r2SCAN+U predicts that szmikite (MnSO₄·H₂O) has a bulk modulus of 47 GPa.
r2SCAN meta-GGA predicts that Mn₂VTa₃ (P4/mmm) has a DOS at the Fermi level (SOC included) of 0.51 per eV per atom and a binding energy per atom relative to free atoms (SOC included) of 5.70 eV per atom.
r2SCAN meta-GGA predicts that Sc₆P₅Cl (C2/m) has a ħω_p (intraband, unscreened) of 3.82 eV, a minimum principal-axis bare plasma energy ħω_p,min of 3.76 eV, a lowest plasmon energy of 18.07 eV, a solar absorptance αs (opaque) of 61 %, a VLT (10 nm film) of 42 % and a hyperbolic spectral bandwidth Δ(ħω) of 0.00 eV.
r2SCAN meta-GGA predicts that Y3Mg7Cu2 (R-3m) has a mass per unit volume of 3.39 g/cc.